{"formula": "SrZn2Ge2", "sg": "I4/mmm", "xc": "DFT-PBEsol", "DOS within ~0.2 eV of EF [states/eV per atom]": 0.228}
{"formula": "InAl3N4", "sg": "P3m1", "xc": "PET-MAD-S 1.6 (machine-learned potential)", "ΔEf [eV per atom]": -1.18}
{"formula": "CdZn3Ni8O16", "sg": "P-4m2", "xc": "PBE+U", "ΔEf [eV per atom]": -1.20}
{"formula": "ZrGeO4", "sg": "I-4m2", "xc": "PBEsol+D3(BJ)-ATM", "remark": "doubtful", "harmonic average of the effective mass of holes over crystal directions [m_0]": 5.072}